Formula, Symmetry, System, Method, Remark, Result
intermetallic Y3Ga5, Pnma, -, r²SCAN+rVV10, -, shear elastic modulus 42 GPa; elastic modulus 107 GPa
zinc vanadium oxide Zn4V2O9, P2_1, -, DFT-HSE06, -, calculated direct band gap 4.27 eV; mass density 4.60 g/cc; energy relative to the most stable decomposition products 17 meV/atom
intermetallic YbAu2In, Fm-3m, (1 1 0) facet, DFT-PBEsol, -, workfunction 3.74 eV
intermetallic V2MnCo3Ga2, Pn-3m, -, DFT-r2SCAN, -, mass density 8.27 g/cc; energy relative to the most stable decomposition products 39 meV/atom; cohesive energy of the solid 4.33 eV atom⁻¹; DOS at EF 0.27 per eV per atom
Mg4MnTe4Se, I-4, -, r²SCAN+rVV10, -, maximum local magnetic moment 4.40 μ_B; magnetic polarization J 0.00 T; energy of the lowest non-ferromagnetic order relative to the ferromagnetic state -1 meV per magnetic atom
scandium indium oxide Sc3InO6, R-3, -, "r²SCAN+rVV10, with faces that a learned potential relaxed and DFT didn't", -, 5 nm particle formation energy from slabs optimized with a machine learning potential rather than DFT -3.201 eV atom⁻¹
T′-phase La2CuO4, -, (1 0 1) facet, DFT-r2SCAN, may be polar, surface energy 1.00 J/m2
Pb, Fm-3m, -, DFT-PBEsol, -, net magnetization 0.00 μB per atom
ScGeSi, Cmcm, -, DFT-r2SCAN, -, average vacancy-set energy 1.66 eV
Sr16Y7Bi8SiO48, P1, -, r²SCANh, -, average volume per atom 14.7 A^3/atom
intermetallic Sc2Al, P6_3/mmc, (10-12) facet, DFT-r2SCAN, -, workfunction 3.64 eV
silver tin telluride Ag3SnTe4, I-42m, (1 0 1) facet, DFT-r2SCAN, -, workfunction 4.75 eV